{"formula": "rhombohedral LiFe6Ge4", "sg": "R-3m", "case": "+1.5% isotropic strain within the (0001) plane", "xc": "PBEsol", "net magnetic moment [μB/atom]": 0.89}
{"formula": "monoclinic manganese phosphorus trisulfide", "sg": "C2/m", "case": "applied [010]–[100] shear of +5.4%", "xc": "r2SCAN", "net magnetic moment [μB/atom]": 0.00}
{"formula": "VSe2O6", "sg": "P21/c", "xc": "PBE+U", "net magnetic moment [μB/atom]": 0.11}
{"formula": "hexagonal MoVS2Se2", "sg": "P-6m2", "case": "+1.2% isotropic strain within the (0001) plane", "xc": "PBE+D3(BJ)", "net magnetic moment [μB/atom]": 0.15}